Q: What does ωB97X-D3(BJ) give for gaseous ZrHCl⁺ (doublet, cation of: chlorohydridozirconium)?
A: The r(Zr-H) is 1.797 Å, the r(Zr-Cl) is 2.234 Å and the θ(Cl–Zr–H) is 104 degrees.

Q: What does rev-vdW-DF2 give for adsorbed Rh(CH<sub>3</sub>)F<sub>5</sub> on Rh(111) (remark: this method missed its lab check; some starts fell apart, so it may be short-lived)?
A: The ΔE<sub>form</sub> (ref. Rh(s), CH<sub>4</sub>(g), HF(g), H<sub>2</sub>(g)) is 2.81 eV.

Task: estimate the HSE06 on r2SCAN geometries result for an O atom (bonded to 2 In and 1 Ga at 1.84 to 2.10 Å) in amorphous In-Ga oxide (In:Ga = 3:1) (defect-free, quenched sample 2) (remark: such values missed their lab check; a learned potential made the glass).
Answer: nuclear quadrupole coupling constant C_Q of ¹⁷O 5.54 MHz

Q: What does LAK ΔSCF on r2SCAN geometries give for a Zn atom (neighbours O at 2.02, 2.02, 2.08, 2.13 and 2.37 Å; nearest metal Ga at 2.81 Å) in amorphous In-Ga-Zn-O (In:Ga:Zn = 1:3:2) (defect-free, melt-quenched sample 5) (remark: not checked against measurements; a learned potential made the glass)?
A: The ΔBE(Zn 2p) relative to the Zn mean in the defect-free film is 0.36 eV.

Task: estimate the ωB97X-D3(BJ) result for gaseous Ti(SiH3)I3.
Answer: net dipole moment 0.22 D

Q: What does r2SCAN+rVV10 give for the reaction MoO2Cl* + H2 → MoHOCl(OH)* on AlN(0001) with θ(NH<sub>2</sub>) = 0.75 and θ(NH<sub>3</sub>) = 0.25 on top-layer Al, holding the chemisorbed fragment from N-H* + MoO<sub>2</sub>Cl<sub>2</sub> → N-MoO<sub>2</sub>Cl* + HCl (supercell area of 1.00 nm²) (remark: the polar slab has an unscreened field; the precursor's own reaction is doubtful; the reference surface relaxed to a lower form)?
A: The H-O distance of the bond formed in the reaction, in the product geometry is 0.96 Å and the Mo-H distance of the bond formed in the reaction, in the product geometry is 1.75 Å.

Task: estimate the rev-vdW-DF2 on r2SCAN+rVV10 geometries result for the reaction B-C + HF → B-F + H-C of one molecule with one B-C bond in amorphous SiBCN with 8% H (modelled as Si28B24N54C8H10) (at one 1.55 Å bond picked for a low transition state, with the attacked B bonded to 2 N and 1 C, and the leaving C to 3 B and 1 Si at angles of 93°, 99° and 105° to the bond) (remark: the same calculation in r2SCAN+rVV10 missed its lab check on reaction energies; the glass is a bond-switching model; this glass's gap and easiest reactions may be those of defects).
Answer: energy of the product minus that of the free molecule plus the empty glass -0.47 eV

Task: estimate the r2SCAN+rVV10 result for the reaction benzaldehyde → C7H6O(CH3)* (in which the surface's Si-C bond parts, with what it took from the surface in brackets) on methylated amorphous SiO2 (a model of SiOCH), with 2.8 Si-CH3 and 1.4 OH per nm² (1.45 nm² cell) (remark: one patch of a glass that a learned potential made; the slab may have a lower form).
Answer: Bader net atomic charge of the reacting Si at the saddle point 3.21 e and Bader net atomic charge of the reacting O at the saddle point -1.37 e

Q: What does HISS give for rhodium at an interstitial site in β-silicon nitride (M<sub>tot</sub> = 1 μ_B at q = +2, M<sub>tot</sub> = 2 μ_B at q = +1) (remark: a lower electronic state was found; such values missed their lab check)?
A: The emission linewidth at 0 K for electron capture by the +2 charge state is 0.65 eV.

Q: What does r2SCAN+rVV10 give for perovskite-type PbSnO<sub>3</sub> (R3c, cell relaxed at zero pressure, pseudocubic frame with a ≤ b ≤ c) (remark: not checked against measurements; the cell is polar, so this may be a frozen ferroelectric's response)?
A: The ionic polarization calculated from formal charges is 27.6 μC/cm².

Q: What does LAK on r2SCAN geometries give for an H atom (neighbours Ga at 1.66 Å (which has 4 O), In at 2.17 Å (4 O); nearest O at 2.38 and 2.51 Å) at an O vacancy holding one H (charge 0; as H on metal; the missing O was bonded to 2 Ga and 1 Zn; nearest metals Ga at 1.9 Å, Zn at 2.5 Å, Ga at 2.7 Å, Zn at 3.1 Å and Zn at 3.2 Å) in amorphous In-Ga-Zn-O (In:Ga:Zn = 1:1:2) (remark: not checked against measurements; a learned potential made the glass; this form is never the stable one in HSE06)?
A: The ¹H a<sub>iso</sub> is 18.2 MHz, the ¹H A-tensor principal value (smallest by absolute value) is 16.3 MHz, the middle eigenvalue of the ¹H hyperfine matrix (ordered by magnitude) is 16.5 MHz and the largest-magnitude eigenvalue of the ¹H hyperfine matrix is 21.6 MHz.

Task: estimate the r2SCAN ΔSCF result for an O atom (bonded to 3 W at 2.09 to 2.15 Å and 1 Hf at 2.25 Å; 1.4 Å outside the electrode's outer plane) in a stack of W(110)/a-HfO<sub>2</sub>/W(110) MIM structure with 6.2 added oxygen atoms per nm² (remark: atoms' shifts narrowly missed their lab check; one small model of the interface; the stack has a lower, rebuilt form; the shift's zero is unsure by a few tenths of an eV).
Answer: O 1s BE shift (reference: mean peak position in amorphous HfO<sub>2</sub>, 3–5.5 Å from the metal) 0.02 eV

Task: estimate the LC-ωPBE-D3(BJ)/SMD//B3LYP-D4 result for the aqueous Si-Si bond oxidation reaction SiH<sub>2</sub>(OH)-SiH(SiH<sub>3</sub>)<sub>2</sub> + H<sub>2</sub>O<sub>2</sub> (cluster model of silicon) (multistep oxidation in 1 M etchant with 3 extra explicit solvent waters) (remark: this method missed its lab check).
Answer: free energy of activation ΔG<sub>act</sub> (25 °C, max. rise from reactants or any prior minimum) 113.2 kJ mol⁻¹ and log₁₀(k<sub>TST</sub>/s⁻¹) per bond (25 °C, [etchant] = 1 M) -7.0

Task: estimate the DFT-r2SCAN result for ZnO:Nb (P6₃mc) with [Nb] = 8.8×10²⁰ cm⁻³ (2.08% of Zn sites) (periodic array of neutral dopants, at the undoped r2SCAN lattice, site symmetry m, no spin-orbit coupling) (remark: not checked against measurements; another form is close in energy, and other methods may prefer it).
Answer: mean energy of the lowest minority-spin Nb d level in the conduction band (above the valence band edge) 3.39 eV, bottom of the lowest minority-spin Nb d level in the conduction band (above the valence band edge) 3.38 eV, top of the lowest minority-spin Nb d level in the conduction band (above the valence band edge) 3.39 eV, filling of the lowest minority-spin Nb d level in the conduction band 0.0 % and share on Nb of the lowest minority-spin Nb d level in the conduction band 77 %

Q: What does r2SCAN-D4//ωB97X-D3(BJ) give for the gas-phase dissociative electron attachment e⁻ + ZnH(iPr) → ZnH⁻ + iPr (remark: not checked against measurements)?
A: The thermodynamic threshold energy at 0 K is 1.65 eV.

Task: estimate the ωB97X-D3(BJ) result for gaseous SnH2(NH3) (name: amminedihydridotin).
Answer: net Hirshfeld charge on the Sn atom 0.04 e, Hirshfeld atomic charge of each terminal H bound to the Sn centre -0.16 e and Hirshfeld ligand charge q(NH₃) 0.27 e